{"formula": "SrMn₂OTe₂", "sg": "No. 59", "xc": "r²SCAN+rVV10", "Γ-point spin-phonon shift [cm^-1]": 28, "lowest zone-center optical mode frequency found in either magnetic configuration [cm^-1]": 44}